Calculated properties

Ta<sub>2</sub>RuCo<sub>5</sub> (Cmmm), Pd substitutional on Ru, 1 out of 4 by PET-OMat-S (machine-learned potential) => substitutional energy -0.27 eV
CsRbLa<sub>2</sub>O<sub>4</sub> (P-6m2), (11-20) face, 3.7 Å thick film by HSEsol => ionization potential (IP) 3.83 eV
wadsleyite (Mg<sub>2</sub>SiO<sub>4</sub>) (Imma), Ni substitutional on Si, 1 out of 4 by DFT-PBEsol => total magnetic moment per cell 4 μB, largest local spin magnetic moment μ<sub>spin</sub> 1.952 μB
TaMo6 (R-3), Pb substituting for Ta, 1 in 5 by r2SCAN-L => density of electronic states g(E) within roughly 0.4 eV on either side of the Fermi level 0.604 states/eV per atom
NiAs-type TiSe, I substitutional on Se, 1 out of 18 by r2SCAN+SOC (remark: doubtful: it includes the strain energy of another functional's geometry) => substitutional energy 2.37 eV
Ba<sub>2</sub>CaAu (P4/mmm), Zn substitutional on Au, 1 out of 8 by DFT-PBEsol => substitutional energy 1.06 eV
MgTa<sub>2</sub>S<sub>4</sub> (Imm2) by TM => calculated occupied-unoccupied gap 0.130 eV
In<sub>2</sub>Ga<sub>2</sub>P<sub>3</sub>As (Fmm2), neutral As vacancy, 32-site supercell, all Δμ = 0 relative to the elemental phases by DFT-PBEsol => formation enthalpy 2.50 eV